With r2SCAN, we obtain for Bi8PdRh3 (space group C2/m) (remark: doubtful: the cell and its end members may not have kept one structure) a mixing energy relative to Bi2Pd and Bi2Rh in the I4/mmm structure of -14.84 meV atom⁻¹.
With PBEsol, we obtain for RhPd3Bi8 (space group C2/m) (remark: doubtful: the cell and its end members may not have kept one structure) a mixing energy relative to Bi2Pd and Bi2Rh in the I4/mmm structure of -9.707 meV atom⁻¹.